According to DFT (PBEsol), a neutral silicon monovacancy (V_Si) (next to 3 Ge, 2 Si, 1 Ta and 4 W) in Ta₂W₃Ge₅Si₅ [Cm, no. 8] (45-atom cell) has a density of states within about 0.4 eV of the Fermi level of 0.274 states/eV per atom.
According to DFT (PBE), the CuMnSe₂(112̄0) surface [R3̄m, no. 166] (7.4 Å film) has a net moment of 1.0 μB per atom.
At the MACE-MPA-0 (machine-learned potential) level, RuCoAl₂ [P4/mmm, no. 123] shows a shear modulus (Hill average) of 116.0 GPa, a Young's modulus (Hill average) of 287.8 GPa, an elastic constant C11 of 321.6 GPa, an elastic constant C12 of 120.0 GPa, an elastic constant C13 of 107.2 GPa and an elastic constant C33 of 349.0 GPa.
At the DFT-LDA level, a 2D sheet of In₂Ga₂TeSe₃ (remark: doubtful) shows an electron affinity of 4.4 eV.
At the r2SCAN meta-GGA level, a neutral gallium monovacancy (V_Ga) (4-fold site) in Ga₂Al₂N₃P [P3m1, no. 156] (32-atom cell, from the pure elements) (remark: doubtful: it includes the strain energy of another functional's geometry) shows a defect formation energy of 5.3 eV.
According to RPBE, a neutral Cu interstitial in Ba2ScTaO6 [Amm2] (30-atom cell, from the pure elements) (remark: doubtful: it includes the strain energy of another functional's geometry) has a defect formation energy of 5.1 eV.
According to DFT (PBE), Sr2LaIn [Fm-3m] (remark: doubtful: the cell and its end members may not have kept one structure) has an energy of mixing from Sr3In and La3In in the Fm-3m structure of 177.8 meV/atom.
According to r2SCAN meta-GGA, AgCuSn [I4/mmm, no. 139] has a density of states within about 0.2 eV of the Fermi level of 0.305 states/eV per atom, a shear modulus (Hill average) of 17.29 GPa, a Young's modulus (Hill average) of 48.27 GPa, an elastic constant C11 of 110.0 GPa, an elastic constant C12 of 39.90 GPa and an elastic constant C13 of 69.45 GPa.
According to DFT (PBEsol), the Cr₂TiS₄(001) surface [C2/m, no. 12] (5.3 Å film) has a surface energy of 0.4 J/m².
According to r2SCAN meta-GGA, the AlBSb₂(112̄0) surface [R3m, no. 160] (4.0 Å film) has an electron affinity of 4.0 eV.
At the PW91 level, the (0001) surface of α-Ga2O3 [R-3c] (4.5 Å film) shows an ionization potential of 6.3 eV.
At the WC level, In₂BiGaO₆ [R3, no. 146] shows a hole mass (harmonic mean over directions) of 1.927 m_e and an energy of mixing from In3GaO6 and Bi3GaO6 in the R3 structure of -2.254 meV/atom.